Simulation summary

Crystal; Space group; Functional; Remark; Mixing energy relative to LaS and LaSe in the Fm-3m structure [meV atom⁻¹]
La2SeS; P4/mmm; LDA; doubtful: it includes the strain energy of another functional's geometry; 20.21